An O atom (bonded to 3 In and 1 Ga; 3.08 Å from the defect) at an O vacancy (charge 0; the missing O was bonded to 3 In; nearest metals In at 1.8 Å, In at 2.0 Å, In at 2.0 Å, Ga at 3.2 Å and In at 3.6 Å) in amorphous ternary oxide containing indium and gallium in a mole ratio of 1 to 1 was studied in r²SCAN (remark: not checked against measurements; a learned potential made the glass; with the core hole its sign may differ), where its initial-state contribution to the O 1s binding energy shift from the average over O atoms in the defect-free film equals 0.03 eV and its defect-induced initial-state shift in the O 1s binding energy of the same atom equals -0.02 eV.